First-principles data

H interstitial in amorphous In-Ga-Zn-O (In:Ga:Zn = 3:1:2), charge -1, with H bonded to Zn at 1.82 Å, In at 1.90 Å, and 2.40 Å from the nearest O by r2SCAN meta-GGA (remark: a learned potential made the glass; this method's wavenumbers just missed their lab check) -> highest hydrogen mode frequency, harmonic 1235 cm⁻¹, net atomic charge of H from Bader analysis -0.43 e
Pd_4/ML-MoS2 (ML = monolayer), unreacted with the surface by rev-vdW-DF2 (remark: the same calculation in r2SCAN+rVV10 missed its lab check) -> energy of the heaped or upright form less the flat-lying form -0.01 eV
a-InGaZnO4, In atom (bonded to 4 O and 1 H; to 4 O without the defect; 2.17 Å from the defect) at interstitial H (charge -1; as H on metal; nearest metals In at 1.8 Å, Zn at 2.0 Å, In at 2.2 Å, In at 2.7 Å and Zn at 2.8 Å) by r2SCAN meta-GGA (remark: such values missed their lab check, which had only other elements; a learned potential made the glass; usually not the lowest form at this charge; the sign means little, as η is near 1) -> ¹¹⁵In nuclear quadrupole coupling constant (C_Q) -284 MHz, quadrupolar asymmetry parameter η_Q 0.95
cyclo[C(CHCH2)CHCHCHCH](ads) → cyclo[C(CCH2)CHCHCHCH](ads) + H(ads) on the mixed Ru/Si-terminated (110) surface of CsCl-structured RuSi by r²SCAN+rVV10//rev-vdW-DF2 (remark: not checked against measurements) -> reaction energy with each species adsorbed separately 0.32 eV
thermal ALD cycle CoCl2 → purge → AlH(CH3)2 → purge for CoAl on the Al/Co-terminated (110) surface of CoAl, doses: 10 Pa for 2 s then 100 Pa for 10 s, with 5 s purges by a mean-field microkinetic model on rev-vdW-DF2 (worse than guessing on published processes) (remark: this model missed its lab check; growth from the precursor alone may be false; no growth of CoAl, with solid C favoured; that may be false, as this functional puts deposition too far uphill; not yet steady; growth may be false, as a reactant would probably just condense) -> net Al atom uptake per ALD cycle at 100 °C 0.00 atoms/nm², net Co atom uptake per ALD cycle at 100 °C 0.00 atoms/nm²
gas-phase dissociation C2F2⁻ → CF⁻ + CF, parent molecule: difluoroacetylene by ωB97M-V//ωB97X-D3(BJ) (remark: not checked against measurements) -> D(0 K) 4.97 eV
clean RuAl(110) surface, surface Ru atom (bonded to 6 Al and 4 Ru, and to I of the adsorbate; 0.1 Å above the adsorbate-free surface's top heavy atom; one of 5 alike) beside reacted SiI4 (split into ISi (on Ru) and 3 × I (on Ru)), coverage 1.00 per nm² by r²SCAN ΔSCF on r²SCAN+rVV10 geometries (remark: its lab check passed, but had no case like this; its calibration, in a metal, may not carry over; other products may be lower) -> binding energy of the Ru 3d5/2 photoemission line (zero at the Fermi level, calibrated using one measured line) 278.75 eV
the reaction acac* → CH3C(O)CHC(CH2)O* + H* on Pt(111), acac: acetylacetonate by harmonic transition-state theory on rev-vdW-DF2 (remark: this method missed its lab check on barriers) -> decadic logarithm of the forward rate coefficient in s⁻¹ at 200 °C 6.9, decadic logarithm of the forward rate coefficient in s⁻¹ at 300 °C 8.1, decadic logarithm of the forward rate coefficient in s⁻¹ at 400 °C 8.9, log10 of the backward rate constant in site⁻¹ s⁻¹ at 300 °C and unit coverages 4.6
gas-phase dissociation Si(CH2Ph)F3 → SiF3 + CH2Ph by PBE0-D3(BJ)//ωB97X-D3(BJ) (remark: not checked against measurements) -> dissociation energy at 0 K 3.59 eV
gas-phase dissociation InHEt⁻ → InH + C2H5⁻ by ωB97M-V//ωB97X-D3(BJ) (remark: not checked against measurements) -> D(0 K) 2.46 eV
Ir(acac)(CO)2 + SiCl4 → IrCl(CO)2 + SiCl3OC(CH3)(CHC(CH3)(O)) (ligand exchange, gas phase), acac: acetylacetonate by ωB97M-V//ωB97X-D3(BJ) -> κ_Eck at 100 °C for the highest-lying TS 1, κ_Eck at 200 °C for the highest-lying TS 1, κ_Eck at 300 °C for the highest-lying TS 1, κ_Eck at 400 °C for the highest-lying TS 1
vacuum-separated Hf0.5Zr0.5O2 (001) slab containing 3 cation planes and constructed from the non-centrosymmetric orthorhombic structure (space group Pca2_1), polar axis c, Hf and Zr in alternate planes, with 2 H2O taken up on each face and 1 × (H⁺ taken off on the positive face and H⁺ added on the negative face) per 26 Å² cell by HSE06 on r²SCAN+rVV10 geometries (remark: not checked against measurements; sensitive to the arrangement of H) -> E_vac at the face with positive polarisation charge referenced to E_vac at the face with negative polarisation charge 0.51 eV, ionisation energy minus that of the adsorbate-free film (taken from the bulk valence band edge, mean of both sides) -1.62 eV